First-principles data

rev-vdW-DF2//r2SCAN+rVV10 run on OH-terminated amorphous SiO2 (4.1 OH nm⁻²), reaction O-H* + HfCl4 → O-HfCl3* + HCl at a full inhibitor layer of butyl(dimethylamino)dimethylsilane (bound by SiMe2(nBu)(NMe2) + H* → SiC6H15* + C2H7N; 2.1 per nm²), 1.45 nm² periodic slab model (remark: not checked against measurements; an unconfirmed saddle; one patch of a glass that a learned potential made; the slab has a lower form) finished: transition-state energy (relative to the separated reactants) = 0.20 eV, activation barrier (from the adsorbed state) = 0.83 eV, shift of the transition-state energy by the inhibitor (inhibited less uninhibited surface, each at its best site) = 0.67 eV